[r2SCAN meta-GGA] RuLa₃N (Pnma): average interband dielectric loss factor ε″ over the 800–2500 nm band = 28
[r2SCAN meta-GGA] InPr₃O (Pm3̄m): per-atom electron population of the occupied Pr(5d) states = 2.1, occupied Pr 5d band centre relative to E_F = -1.99 eV, per-atom electron population of the occupied In(5s) states = 1.2, occupied In 5s band centre relative to E_F = -5.66 eV, per-atom electron population of the occupied In(5p) states = 2.3, occupied In 5p band centre relative to E_F = -1.70 eV
[r2SCAN+rVV10] Au₂HgS₂ (C2/m): density-of-states mass m_d* for holes = 1.1 m_e, effective valence band density of states (300 K) = 3.1e+19 cm⁻³, valence-band separation E_v1 − E_v2 = 0.23 eV
[r2SCAN meta-GGA] Hf₄C₃S (P6₃/mmc): wavelength of the reflectance dip = 490 nm, reflectance at the dip = 29 %
[HSE06 hybrid DFT] GaRbBr₃ (P2₁/c): computed band gap = 4.35 eV
[r2SCAN meta-GGA] Ti2Ge (P63/mmc): shear modulus of elasticity = 83.0 GPa, elastic modulus = 207 GPa, lateral contraction ratio ν = 0.25, density ρ = 5.96 g/cc, bulk modulus −V(∂P/∂V) = 137 GPa, Ranganathan–Ostoja-Starzewski anisotropy index = 0.17
[r2SCAN meta-GGA] LaSi₁₀ (P6₃/mmc): 400–700 nm absorption cross section per volume of a sphere in water in the small-particle limit = 8.1 μm²/μm³, 700–1350 nm absorption cross section per volume of a sphere in water in the small-particle limit = 3.0 μm²/μm³
[r2SCAN meta-GGA] Ag₆La₂Ca (P6/mmm): volume = 24.4 Å3/atom